DFT results

## amorphous InGaZnO4, In atom (neighbours O at 2.12, 2.15, 2.24 and 2.44 Å; nearest metal Ga at 2.96 Å; 2.63 Å from the defect) with the most spin in its sphere at an O vacancy holding one H (charge 0; as H on metal; the missing O was bonded to 1 Ga and 2 Zn; nearest metals Ga at 1.7 Å, Zn at 2.1 Å, In at 2.6 Å, Zn at 3.0 Å and Zn at 3.4 Å)
LAK on r2SCAN geometries results
remark: not checked against measurements; a learned potential made the glass; the isotropic part lacks core polarization; this form is never the stable one in HSE06
isotropic ¹¹⁵In hyperfine coupling: 8037 MHz
principal ¹¹⁵In hyperfine value (smallest in size): 7954 MHz
principal ¹¹⁵In hyperfine value (middle in size): 7958 MHz
principal ¹¹⁵In hyperfine value (largest in size): 8198 MHz